trigonal MgCeNi2P2 in P-3m1, #164 was studied in HSE06, where its atomic volume equals 15.2 Å^3/atom. Within r2SCAN, Ta5Nb in P-3m1 (+0.75% uniaxial strain along [0001]) is found to have a length of lattice vector a of 4.671 Å, a cell length c of 5.758 Å, a ρ_calc of 15.22 g cm⁻³, a mean nearest-neighbor separation of 2.851 Å, a d_min(Nb–first shell) of 2.853 Å and a maximum distance from Nb to its first-shell neighbors of 2.879 Å. Within mBEEF, trigonal Sn2CdBr6 in P-31m, #162 is found to have a calculated minimum direct band gap of 2.756 eV. Within TPSS, orthorhombic VRh in Pmma, #51 is found to have a calculated band-gap energy of 0.00 eV.